DFT-r2SCAN gives Mn₂Ni₅As₃ [Cmc2₁] a Drude plasma energy ħΩ_p of 2.71 eV, an rms band velocity at the Fermi level of 2.67 ×10⁵ m/s, a bulk resistivity × electron mean free path of 20.2 ×10⁻¹⁶ Ω m², an ωp,min of 1.88 eV, a largest principal value of ωp of 3.36 eV and a ρλ along the most favorable axis of 13.2 ×10⁻¹⁶ Ω m².
DFT-r2SCAN gives BaLa₂MgO₅ [Immm] a hole effective mass along the b axis of 2.9 m₀, a hole effective mass along [001] of 3.0 m₀ and a mh* (∥ a) of 3.5 m₀.
r²SCAN+rVV10 predicts that TlGeAsTe₃ [P2₁/m] has an energy above hull (E_hull) of 38 meV per atom, an E_coh per atom of 2.93 eV/atom, a theoretical density of 6.78 g/cc and a ΔEf with SOC of -0.080 eV/atom.
r²SCAN+rVV10 predicts that RbAgPtCl₆ [P312] has an average volume per atom of 29.5 A^3/atom.
DFT-r2SCAN predicts that YCr2SiC [Cmcm] has a principal component of the electric field gradient at the silicon site of 1.56 ×10²¹ V/m², a silicon electric field gradient (EFG) asymmetry parameter of 0.24, a principal component of the electric field gradient at the carbon site of -3.27 ×10²¹ V/m² and a carbon electric field gradient (EFG) asymmetry parameter of 0.36.
DFT-r2SCAN predicts that SrIn2Al2 [I4/mmm] has an average volume per atom of 25.5 A^3/atom.
DFT-r2SCAN gives AgPdInO₄ [Imma] a C44 of 44.7 GPa, a C55 of 39.6 GPa and a C66 of 22.5 GPa.
DFT-r2SCAN gives Li₂HoIO₆ [R3̄] an average volume per atom of 11.4 A^3/atom.